PBEsol gives orthorhombic Ge2MoVZr (space group Pmc21, #26) a longitudinal sound speed in the polycrystalline material of 6.111 km s⁻¹, a transverse acoustic velocity v_T in polycrystalline form of 3.414 km s⁻¹ and a Debye temperature Θ_D from the average sound velocity of 450.3 K.
PBEsol gives Cr5WOs2S8 (space group P1) a longitudinal sound speed in the polycrystalline material of 5.907 km s⁻¹, a transverse acoustic velocity v_T in polycrystalline form of 3.109 km s⁻¹ and a Debye temperature Θ_D from the average sound velocity of 432.1 K.
PET-OMAD-S (machine-learned potential) predicts that monoclinic Al2As3Ga4P3 (space group C2, #5) has a longitudinal sound speed in the polycrystalline material of 5.479 km s⁻¹, a transverse acoustic velocity v_T in polycrystalline form of 3.090 km s⁻¹ and a Debye temperature Θ_D from the average sound velocity of 368.3 K.
PBEsol gives orthorhombic La4NiPd2Pt (space group Pmm2, #25) a longitudinal sound speed in the polycrystalline material of 3.429 km s⁻¹, a transverse acoustic velocity v_T in polycrystalline form of 1.535 km s⁻¹ and a Debye temperature Θ_D from the average sound velocity of 179.2 K.